Simulation summary

PET-MAD-S 1.6+D3(BJ) (machine-learned potential) predicts that Br2 F1 K1 Sn1 (space group P2₁/m, monoclinic) (remark: without LO-TO splitting) has a maximum zone-center phonon frequency (no LO-TO splitting) of 431 1/cm. HSE06 predicts that the As1 Hf1 P1 (100) surface (space group P4/nmm, tetragonal) (7.2 Å slab) (remark: doubtful) has a density of electronic states g(E) within roughly 0.2 eV on either side of the Fermi level of 0.371 states/eV per atom. r2SCAN gives Ba3Pb5Si4O16 (space group Pm) (remark: doubtful) a m_h* (harmonic average over directions) of 4.029 mₑ. r2SCAN gives MoPt3 (space group I4/mmm) a lattice parameter along the a axis of 3.883 angstrom, a unit cell dimension c of 8.067 angstrom, a D_calc of 18.60 g/cm^3, a mean NN distance of 2.746 angstrom and a shortest nearest-neighbor distance of 2.746 angstrom. LDA predicts that Te substituting for Br (site 1 of 3) in ZrIBr2 (space group Amm2) (1 in 16) (remark: doubtful: it includes the strain energy of another functional's geometry) has a substitution energy E_sub of 1.08 eV. HSE06 predicts that Ag1 Au2 Ca1 Zn2 (space group P-3m1, trigonal) (remark: doubtful: it includes the strain energy of another functional's geometry) has a formation energy per atom of -0.40 eV/atom. r²SCAN+rVV10 predicts that a neutral Cr vacancy in Ti4CrPd3 (space group P4/mmm) (32-atom cell) has a density of electronic states g(E) within roughly 0.4 eV on either side of the Fermi level of 1.107 states/eV per atom. PBEsol predicts that the As1 Ca1 H1 Zn1 (11-20) surface (space group R-3m, rhombohedral) (10.2 Å slab) has an E_surf of 0.74 J/m². r²SCAN+SOC predicts that the Ir1 Rh1 Si2 Zn4 (11-20) surface (space group P-6m2, hexagonal) (4.0 Å slab) has a density of electronic states g(E) within roughly 0.2 eV on either side of the Fermi level of 0.544 states/eV per atom. PET-OMAD-S (machine-learned potential) predicts that a substitutional Pb impurity at the Ga site (Pb(Ga)) (site 1 of 3) in Ga4 Ni1 Sr2 Zn3 (space group C222, orthorhombic) (on 1 of 12 sublattice sites) has a substitution energy E_sub of 0.46 eV. r2SCAN gives a neutral B interstitial in Sr2Mg3GaSn4 (space group P-4m2) (30-atom cell) a maximum host-atom displacement of 0.862 angstrom. r2SCAN predicts that Ca1 Co1 Si1 (space group P4/nmm, tetragonal) has a density of electronic states g(E) within roughly 0.2 eV on either side of the Fermi level of 0.511 states/eV per atom. r2SCAN predicts that a substitutional Zr impurity at the U site (Zr(U)) in Ir2 U1 (space group Fd-3m, cubic) (on 1 of 8 sublattice sites) (remark: doubtful) has a total magnetization of the cell of 13.05 μ_B. r2SCAN predicts that Ca6Ag5PdAl9 (space group Cm) (close pair) has a density of electronic states g(E) within roughly 0.4 eV on either side of the Fermi level of 0.418 states/eV per atom. HSE06 predicts that H1 Mg1 Na3 O8 P2 (space group P-1, triclinic) has a computed largest energy gap near the Fermi level of 6.859 eV and a computed energy gap between occupied and unoccupied states of 6.859 eV. rVV10 predicts that Pb1 Te2 Zn1 (space group P3m1, trigonal) has a B_0 of 25 GPa. r2SCAN gives a neutral Mg vacancy (V(Mg)) (6-fold site) in Cu1 Mg2 O6 Te1 (space group P1, triclinic) (30-atom supercell, referenced to the pure elements) an E_f of 8.44 eV. r2SCAN gives the Br2 K2 O1 Rb2 (001) surface (space group I4/mmm, tetragonal) (8.6 Å slab) an electron affinity of 0.86 eV. HSE06 gives a substitutional Au impurity at the Mg site (Au(Mg)) in C2 Mg1 (space group P4₂/mnm, tetragonal) (on 1 of 16 sublattice sites) a computed largest energy gap near the Fermi level of 1.465 eV, a computed energy gap between occupied and unoccupied states of 1.465 eV, a total magnetization of the cell of 1 μ_B and a maximum local spin moment of 0.398 μ_B. r2SCAN predicts that a neutral Zn vacancy (V(Zn)) (site 2 of 5) in Cd1 S5 Se1 Zn5 (space group Cm, monoclinic) (36 atoms per supercell) has a mean outward relaxation of the nearest neighbours around the defect of 0.003 angstrom and a maximum host-atom displacement of 0.107 angstrom. HSE06 gives F6 Fr1 Os1 (space group R-3, rhombohedral) a computed band-gap energy of 3.69 eV. HISS gives neutral Ni on the Fe site (Ni(Fe)) in Fe1 Ni5 Pd2 (space group Pbam, orthorhombic) (32 atoms per supercell) a maximum local spin moment of 3.544 μ_B. HSE06 predicts that a substitutional Ta impurity at the Nb site (Ta(Nb)) in Cs2 F5 Na1 Nb1 O1 (space group I4mm, tetragonal) (on 1 of 4 sublattice sites) has a substitution energy E_sub of -0.13 eV. r2SCAN gives the Ru3 Si2 W1 (101) surface (space group P4/mmm, tetragonal) (11.0 Å slab) a density of electronic states g(E) within roughly 0.2 eV on either side of the Fermi level of 0.510 states/eV per atom. r2SCAN gives the F2 O1 Sb2 Sr2 Zr2 (100) surface (space group I4/mmm, tetragonal) (6.5 Å slab) an E_surf of 1.05 J/m². HSE06 gives Cd2 Cs1 K1 Sb2 (space group P-3m1, trigonal) a mean atomic volume of 38.1 Å³/atom. rVV10 gives a sheet of Hf3S4Te2 (space group C2/m) (1 layer) an electron affinity of 5.03 eV. PET-OMAD-S (machine-learned potential) predicts that Cu4 La1 Sc1 (space group P6/mmm, hexagonal) (remark: doubtful: it relaxed to a cell whose proportions differ from the given one's by over 8%) has a B_0 of 78 GPa. HSE06 predicts that a neutral Sr vacancy (V(Sr)) in Ga4 Ir1 Ru2 Sr1 (space group R-3m, rhombohedral) (32-atom supercell, referenced to the pure elements) (remark: doubtful: it includes the strain energy of another functional's geometry) has an E_f of 3.46 eV. LDA predicts that a sheet of AgC2S2O6F6 (space group P-1) (1 layer) has a work function φ of 7.13 eV. N12 predicts that neutral Ti on the In site (Ti(In)) in Hf1 In1 N1 Ti1 (space group P-3m1, trigonal) (32-atom supercell, referenced to the pure elements) (remark: doubtful: it includes the strain energy of another functional's geometry) has an E_f of 1.02 eV. HSE06 predicts that a neutral O interstitial in Zr8NO3 (space group C2/m) (36-atom cell) has a density of electronic states g(E) within roughly 0.4 eV on either side of the Fermi level of 0.279 states/eV per atom.